DFT results

[r²SCAN] SiO₂ in P2₁/c, (001) slab, O termination above SiO, from the bulk band edges: ionization potential = 7.65 eV [measured: SiO2 (amorphous): ionisation energy 9.4 eV]
[r²SCAN] InGa2N3 in Cmc21, (100) surface, ending in N over Ga: tensile surface stress averaged over directions = -1.9 N/m
[HSE06] BaMg2FeH8 in P-3m1, (10-10) surface, ending in MgH2 over 2 H, from the bulk band edges: electron affinity = 1.78 eV
[r2SCAN with HSE06 band edges] In₆MoO₁₂ in R-3, point defect Oᵢ: zero phonon line (electron capture at charge -1) = 1.86 eV, relaxation energy (electron capture at charge -1) = 1.19 eV, mean phonon energy (electron capture at charge -1) = 59 meV, classical barrier to nonradiative capture (electron capture at charge -1) = 0.10 eV
[r2SCAN+rVV10 with HSE06 band edges] Ag₃AsSe₄ in Pmn2₁, point defect P_Se, 4b position, fractional coordinates 0.24, 0.63, 0.5 (remark: further charges may be stable): unpaired electrons (charge 0) = 1, unpaired electrons (charge -1) = 0.00
[HSE06] HfZrO₄ in Pc, (Oᵢ–Oᵢ) defect complex, modeled as an ordered alloy (remark: O_i–O_i(-4) may not be converged): transition level above valence band (0/-4) = 2.19 eV, transition level below conduction band (0/-4) = 3.39 eV
[r²SCAN] Cu₂O in Imma, (110) slab, a half-occupied layer of O termination above 2 Cu: mean surface energy = 0.82 J/m², mean tensile surface stress averaged over directions = 0.1 N/m
[r2SCAN with HSE06 band edges] Sr₂YTaO₆ in P2₁/c, point defect Sr_Y, growth conditions giving the lowest defect formation energy: formation energy with Fermi level at valence band top (charge +1) = 1.40 eV, formation energy with Fermi level at valence band top (charge 0) = 1.61 eV, formation energy with Fermi level at valence band top (charge -1) = 2.68 eV
[r²SCAN] Sc₂SiSe in Cmcm: formation energy = -1.37 eV/atom
[r2SCAN+U] β-Ni₂P₂O₇, (110) slab, 2 O termination above Ni, from the bulk band edges: ionization potential = 7.80 eV
[r2SCAN with HSE06 band edges] Hf3SiO8 in I-42m, Al on Si's site, in the growth that favours it most: formation energy with Fermi level in mid gap = -0.88 eV
[HSE06] wurtzite GaN, Arᵢ diffusion, net charge 0 (remark: r2SCAN's value in the smaller cell, where this and the later corrections are taken, differs from the larger cell's by 0.24 eV; this method missed its lab check): migration barrier (within the (0 0 1) plane) = 1.18 eV